Crystal	Symmetry	System	Functional	Remark	Defect formation enthalpy ΔH$_f$ [eV]
orthorhombic WMo$_3$S$_4$Te$_4$	Pmm2, no. 25	neutral S vacancy (V$_\text{S}$) (next to 3 Mo), relative to the pure elements, supercell of 24 atoms	MACE-MPA-0 (machine-learned potential)	doubtful: it includes the strain energy of another functional's geometry	2.51